We ran r²SCAN+rVV10 on lead-doped tetragonal ZrO2 (space group P42/nmc) with Pb on 9.38% of its cation sites and compensating vacancies on 4.69% of its O sites (no applied stress, one SQS realization with cell contents Zr29Pb3O61) (remark: the tetragonal cell is distorted, and is tetragonal only on average) and found that its mean Pb charge state from Bader partitioning, positive for electron loss is 1.40 e, its mean Zr charge state from Bader partitioning, positive for electron loss is 2.69 e and its mean O charge state from Bader partitioning, positive for electron loss is -1.35 e.